Q: What does GW (G0W0 from r²SCAN) give for AlBr2O6Cl in P1, triclinic?
A: The calculated bandgap is 5.63 eV.

Q: What does HSE06 give for K2BaO2 in P-3m1?
A: The calculated bandgap is 3.76 eV.

Experimentally, ZnO (P63mc) has a band gap of 3.3 eV (298 K).
Task: estimate the an optimally tuned hybrid with spin-orbit coupling result for wurtzite zinc oxide in P6_3mc, hexagonal.
Answer: calculated bandgap 3.18 eV

Q: What does HSE06 give for Zn3Mg2Se5 in I-4m2, tetragonal?
A: The calculated bandgap is 2.79 eV.

Task: estimate the HSE06 result for CuAlSeS in Pmm2.
Answer: calculated bandgap 2.20 eV

In the lab, ZrO2 (phase not stated) shows a band gap of 5.8 eV (gate oxide).
Task: estimate the DD-r²SCANH with spin-orbit coupling result for orthorhombic-II zirconia.
Answer: calculated bandgap 4.88 eV

Task: estimate the HSE06 result for NbCuCl6 in R3, rhombohedral.
Answer: calculated bandgap 1.84 eV

Task: estimate the HSE06 result for Ba2PtO in I4/mcm.
Answer: calculated bandgap 0.00 eV